1. H–Si(100)(2×1) with one Si–H bond per dimer atom, band of the antisymmetric C-H stretch of CH3 bonded to C (2 modes per cell) at the reacting site after the step Si-H* + Hf(NEtMe)4 → Si-NEtMe* + HfH(NEtMe)3, 1.2 nm² cell: rev-vdW-DF2 (remark: not checked against measurements; the product may have lower forms) I_IR per cell (E ⊥ surface) 8.8 km/mol